Formula  Symmetry  Method  Remark  Result
ZnNiTe  F-43m  WC  -  E_f -0.2 eV per atom
Ca4GeSe5  I4  DFT-PBEsol  -  E_f -1.7 eV per atom
Ti2VHfN4  Pmm2  DFT (r2SCAN)  -  atomic volume 10 Å^3/atom
CdZnMg4S6  C2/m  DFT (r2SCAN)  doubtful  conduction-band effective mass 0.35 m₀